Q: What does PBEsol give for tetragonal Ag1 Al2 Zr1 (P4/mmm)?
A: The volume is 17 Å³/atom.

Q: What does r2SCAN+SOC give for orthorhombic Al4 Cu1 Pt1 Sc2 (Amm2)?
A: The volume is 17 Å³/atom.

Q: What does rVV10 give for cubic strontium ferrate(IV) (biaxial ε_∥ = -1.5%, (110) plane)?
A: The volume is 11 Å³/atom.

Q: What does MACE-MPA-0 (machine-learned potential) give for monoclinic Ge6 Hf1 Ta1 Ti1 (P2) (at 4.5 gigapascals)?
A: The volume is 16 Å³/atom.